DFT results

Task: estimate the r²SCAN result for an iron dopant on a hafnium site (FeHf) in a-O₀.₆₆₆₇Hf₀.₃₃₃₃ (mean value for the sites sampled) (remark: the same calculation in HSE06 failed its lab check; a learned potential made the glass).
Answer: ε(0/−1) − E_v 1.07 eV, ε(−1/−2) − E_v 2.95 eV and ε(−2/−3) − E_v 4.51 eV